{"formula": "As dangling bond (backed by two Ga and one As) with O in place of the As near the interface of Al2O3 on As-terminated GaAs(001)", "case": "1.2 Å inside GaAs from interface 2, where its bottom As-terminated (001) surface meets Al2O3", "xc": "HSE06", "remark": "one site in one model; this method missed its lab check", "isotropic hyperfine coupling constant A_iso of the 75As nucleus with the most spin density, charge state -1 [MHz]": 130.9}
{"formula": "As at the Ga site near the cation-terminated In0.5Ga0.5As(001) interface with Al2O3 on top", "case": "depth 0.6 Å into In0.5Ga0.5As from interface 1 (top cation-terminated In0.5Ga0.5As(001)/Al2O3 interface), bonded to 2 As and 2 O", "xc": "HSE06", "remark": "one site in one model; this method missed its lab check", "isotropic hyperfine coupling constant A_iso of the 75As nucleus with the most spin density, charge state -1 [MHz]": 305.9}